We ran r²SCAN on ScPtAg<sub>2</sub> [#139] and found that its bulk elastic modulus is 131 GPa.

We ran r²SCAN+U on parageorgbokiite (Cu<sub>5</sub>O<sub>2</sub>(SeO<sub>3</sub>)<sub>2</sub>Cl<sub>2</sub>) and found that its mean atoms-in-molecules (AIM) basin volume for Cu is 10.2 Å³, its mean atoms-in-molecules (AIM) basin volume for Se is 15.0 Å³, its mean atoms-in-molecules (AIM) basin volume for Cl is 25.1 Å³ and its mean atoms-in-molecules (AIM) basin volume for O is 12.7 Å³.

When Zr<sub>5</sub>Mn<sub>4</sub>In [#123] is calculated with r²SCAN, the avg. Bader charge (Zr) is 0.80 e, the avg. Bader charge (Mn) is -0.78 e and the avg. Bader charge (In) is -0.88 e.

When NaLa2PaS6 [R3] is calculated with r²SCAN+rVV10, the E<sub>form</sub> is -2.08 eV/atom.

We ran r²SCAN+rVV10 on LaSiTe<sub>3</sub> [#14] and found that its E<sub>form</sub> is -1.02 eV/atom.

We ran r²SCAN on SrIr<sub>6</sub>SiAs<sub>3</sub> [#187] and found that its electronic density of states at the Fermi level N(E<sub>F</sub>) is 0.39 per eV per atom.

When TbTiSi [#129] is calculated with r²SCAN, the intraband plasma frequency is 2.43 eV, the rms band velocity at the Fermi level is 3.44 ×10⁵ m/s, the ρλ is 30.0 ×10⁻¹⁶ Ω m², the minimum plasma frequency is 0.39 eV, the highest plasma frequency ω<sub>p</sub> in any direction is 2.96 eV and the product of bulk resistivity and mean free path (ρ<sub>0λ</sub>) along the optimal axis is 20.3 ×10⁻¹⁶ Ω m².

When Ba1 Rh2 Sn2 Sr1 [P4mm, tetragonal] is calculated with r²SCAN, the unscreened plasma energy of the conduction electrons is 3.07 eV, the lowest principal unscreened plasma frequency is 2.56 eV, the lowest plasmon energy ħω_pl is 11.25 eV, the negative of the ratio of the real to the imaginary part of the permittivity at 633 nm is 0.21, the solar absorptance of an opaque sample is 51 % and the visible light transmission (VLT) through a 10 nm film is 38 %.